First-principles data

TlGaSb2O8 (Cmmm); r²SCAN shifted to the HSE06 gap; index of refraction along a at a wavelength of 589 nm: 2.10; refractive index nb at 589 nm: 2.06; refractive index n in the crystallographic c direction at λ = 589 nm: 2.15